r²SCAN+rVV10 gives monoclinic (P21/c) Hf0.5Zr0.5O2 with Be on 6.25% of the cation sites and compensating vacancies on 3.12% of the O sites (stress-free, one quasi-random Hf15Zr15Be2O62 cell) a mean Z* of Be of 2.00 e, a mean Z* of Hf of 5.09 e, a mean Z* of Zr of 5.18 e and a mean Z* of O of -2.55 e. harmonic transition-state theory on rev-vdW-DF2 predicts that the step in which adsorbed RhHCl2 and adsorbed H react to give adsorbed RhCl2 and adsorbed H2 on Al/Rh-terminated RhAl(110) (remark: this method missed its lab check on barriers) has a common logarithm of the rate constant of the forward reaction in s⁻¹ per site, at 200 °C and unit coverages of 5.6, a common logarithm of the rate constant of the forward reaction in s⁻¹ per site, at 300 °C and unit coverages of 7.0, a common logarithm of the rate constant of the forward reaction in s⁻¹ per site, at 400 °C and unit coverages of 7.9 and a log10 of the reverse reaction rate per site in s⁻¹ at unit coverages and 300 °C of 8.6. r²SCAN+rVV10 predicts that a SrVO3/t-KNbO3 (P4mm)/SrVO3 (001) junction with SrO-terminated electrodes at zero bias (short circuit) (film: 17 cation layers, termination: NbO2, electrodes: SrVO3 (cubic perovskite) strained to the film, model: abrupt single-domain) (remark: not checked against measurements; sensitive to the k-mesh; carriers spilled into the film in r2SCAN+rVV10, so barriers and fields reflect a pinned band edge, not the interface) has an electric flux density at the center of the film of 25.8 μC cm⁻². LAK on r²SCAN geometries gives an O atom (bonded to 2 Ga and 1 Zn; 3.89 Å from the defect) at an O vacancy (charge 0; the missing O was bonded to 3 Ga; nearest metals Ga at 1.4 Å, Ga at 1.7 Å, Ga at 2.1 Å, Ga at 3.5 Å and Ga at 3.5 Å) in amorphous In-Ga-Zn-O (In:Ga:Zn = 1:3:2) (remark: such values missed their lab check; a learned potential made the glass; the sign means little, as η is near 1) a ¹⁷O quadrupolar coupling constant C_Q of -4.61 MHz. DD-PBE0 on HSE06 geometries predicts that a vacancy–Ge defect pair (V_O–Ge_Si) in low quartz (silicon(IV) oxide) (charge -1, spin 1/2, about C1 symmetry, nucleus: Si with 3 O at 1.64 to 1.66 Å and 1 Ge at 2.62 Å, 2.62 Å from the atom with the most spin) (remark: a lower, rearranged state exists) has a net spin within the atom's Voronoi cell of 0.339 electrons. r²SCAN+rVV10 predicts that zinc blende AlN with Sc on 25% of the cation sites (stress-free, one quasi-random Al36Sc12N48 cell) (remark: not checked against measurements) has a ΔE relative to wurtzite of 99.8 meV per formula unit. PBEsol on rescaled r²SCAN geometries gives S in an interstitial position in cobalt monoaluminide (CoAl) (Pm-3m, No. 221) (ground-state configuration, S adjacent to 4 Co and 2 Al, S2 gas as the S reservoir) (remark: not checked against measurements; run without spin, though r2SCAN would give the crystal moments; the small cell strains the interstitial, raising its energy) a solution energy without ZPE correction of 4.32 eV and an impurity solution energy after r2SCAN zero-point correction of 4.38 eV. r²SCAN+rVV10//rev-vdW-DF2 gives the reaction MoO2Cl2(g) + 2 NH3(g) → Mo(s) + N2(g) + 2 HCl(g) + 2 H2O(g) (remark: this method missed its lab check, putting depositions too far uphill) a reaction energy without zero-point or thermal corrections of 2.31 eV, a reaction free energy at 200 °C with each gas at 1 bar of 0.82 eV, a reaction free energy at 300 °C with each gas at 1 bar of 0.56 eV and a reaction free energy at 400 °C with each gas at 1 bar of 0.30 eV. PBEsol (partly with r²SCAN force constants) + T-matrix and Boltzmann transport gives substitutional Au on the Ga site in IGZO (ZnInGaO4) (R3m, No. 160) (ordered structure, neutral defects, concentration 1 × 10²⁰ cm⁻³, directionally averaged) (remark: the same calculation in r2SCAN missed its lab check; the real, disordered material conducts heat much less well; probably a little high, from the phonon mesh) a relative decrease in lattice thermal conductivity κL at room temperature of 31 % and a thermal resistivity increment ΔW (300 K) of 19 m K/kW. ωB97M-V//r²SCAN+rVV10 predicts that HfCl4 adsorbed on a full inhibitor layer of aniline (bound by aniline + OH* → C6H6N* + H2O; 4.2 per nm²), less one molecule per cell, on amorphous HfO2 surface bearing 6.7 OH groups per nm² (1.19 nm² supercell) (remark: not checked against measurements; it binds more strongly between the inhibitors; one patch of a glass that a learned potential made) has an E_ads of the molecule (negative = bound) of -1.04 eV. rev-vdW-DF2 gives H2 adsorbed on the Ir(111) surface with 1.2 preadsorbed EtCp ligands per nm² (surface cell area 1.61 nm²) a d(H–H) in the adsorbate of 0.76 Å. r²SCAN with HSE06 band edges gives substitutional Fe on the Zr site in m-zirconium(IV) oxide (remark: this method missed its lab check on levels) a no-phonon line energy for hole trapping by the defect in charge state -2 of 3.72 eV, a relaxation energy E_rel (hole capture, initial charge -2) of 0.73 eV, a mean phonon energy ħω for hole capture at q = -2 of 69 meV, a Huang–Rhys factor (lower bound) for hole capture in the -2 charge state of 10.6, a classical barrier for nonradiative hole capture in charge state -2 of 3.03 eV and a full width at half maximum of the emission band at room temperature for hole capture at charge -2 of 0.57 eV. DFT-HSE06 predicts that Heusler Pd2ScAl (Fm-3m, No. 225) (at the r2SCAN equilibrium geometry) (remark: the lattice has imaginary phonons at 295 K in one or more functionals) has an average carrier speed at the Fermi level of 8.29 ×10⁵ m/s. DFT-r2SCAN gives an SnS-type monolayer of SnTe (at +1% biaxial strain, relaxed from a polar start) (remark: not checked against measurements) an energy of the valence band top measured from the vacuum level above of -4.434 eV and a conduction band edge Ec relative to the vacuum level on the upper side of -3.325 eV. a collision-limit estimate on r²SCAN-D4//PBE0-D3(BJ) gives the gas-phase reaction ZrCl3(NHtBu) → ZrCl3 + NHtBu (remark: not checked against measurements) an upper-bound log10 k(p→∞) at 200 °C, with k in s⁻¹ of -23.3, an upper-bound log10 k(p→∞) at 300 °C, with k in s⁻¹ of -15.8 and an upper-bound log10 k(p→∞) at 400 °C, with k in s⁻¹ of -10.5. DFT-PBEsol predicts that S at the Σ11 (113)[1-10] symmetric tilt grain boundary in fcc Rh (one solute atom per 0.84 nm²) (remark: the same calculation in r2SCAN missed its lab check) has a solute segregation energy to the lowest-energy site from a substitutional site in bulk Rh (negative if bound) of -0.68 eV. harmonic transition-state theory on RPBE//rev-vdW-DF2 gives the reaction SiH2OCH3* → SiHOCH3* + H* on Si-terminated ZrSi2(021) (axes c < a < b) a log10 of the rate constant of the forward reaction in s⁻¹ at 200 °C of 6.6, a log10 of the rate constant of the forward reaction in s⁻¹ at 300 °C of 7.6, a log10 of the rate constant of the forward reaction in s⁻¹ at 400 °C of 8.3 and a log10 of the reverse reaction rate per site in s⁻¹ at unit coverages and 300 °C of 7.9. RPBE predicts that Si at the Mo(110)/β-Si3N4(0001) coincidence interface (area per solute 1.05 nm², supercell with 15:2 surface cells, rotation angle 19.5°, in-plane strains in Si3N4 of 3.6% and 1.5%) (remark: not checked against measurements; an idealized interface, with no sites tried inside the Si3N4) has a solute segregation energy to the lowest-energy site from a substitutional site in bulk Mo (negative if bound) of -0.69 eV. transition-state theory on ωB97M-V//r²SCAN+rVV10 predicts that GeH4 adsorbed on Si(100)-(2×1), with one Cl on each dimer atom (1.18 nm² cell, gas at 10 Pa) (remark: not checked against measurements) has a common logarithm of the fraction of sites occupied by the intact molecule at equilibrium at 250 °C, disregarding reactions of -8.3. ωB97M-V//ωB97X-D3(BJ) gives the gas-phase dissociative ionization e⁻ + AcOtBu → (CH3)3COC(O)CH2⁺ (rearranged) + H + 2 e⁻ (parent molecule: tert-butyl acetate) a minimum energy thermochemically required for the reaction at 0 K of 12.00 eV. r²SCAN+rVV10 gives an isolated slab with 8 metal-atom layers built from bulk P21/c Hf0.5Zr0.5O2 in the (-101) orientation (Hf and Zr occupying alternate planes, +1.5% equibiaxial strain, adsorbate-free) (remark: not checked against measurements) a mean QTAIM charge of the cations in cation plane 1 from the surface (top and bottom averaged) of 2.58 e, a mean QTAIM charge of the cations in cation plane 2 from the surface (top and bottom averaged) of 2.65 e, a mean QTAIM charge of the cations in cation plane 3 from the surface (top and bottom averaged) of 2.66 e and a mean QTAIM charge of the cations in cation plane 4 from the surface (top and bottom averaged) of 2.67 e. scalar-relativistic Hartree-Fock gives the Be + Cl system (two neutral atoms in free space) (most stable electronic state found, E = 0 for the dissociated atoms) (remark: not checked against measurements) a pair interaction energy at an interatomic distance of 0.3 Å of 773.2 eV, a pair interaction energy at an interatomic distance of 0.35 Å of 543.9 eV, a pair interaction energy at an interatomic distance of 0.4 Å of 390.6 eV, a pair interaction energy at an interatomic distance of 0.45 Å of 286.9 eV, a pair interaction energy at an interatomic distance of 0.5 Å of 215.7 eV and a pair interaction energy at an interatomic distance of 0.6 Å of 130.9 eV. ωB97M-V/SMD//B3LYP-D4 with 12 explicit outer waters gives aqueous-phase [Ni(NH2OH)(H2O)5]2+ (octahedral, triplet, ligand bound by 1 amine N, protonated at O on N; ligand, in any protonation state: hydroxylamine) a Σq_IAO(outer H2O) of 0.43 e. DFT-r2SCAN gives substitutional Ga on the Y site in yttrium aluminum garnet (Y3Al5O12) a Q_Bader(Ga), q = 0 of 1.96 e and a Q_Bader(Ga), q = -2 of 0.76 e.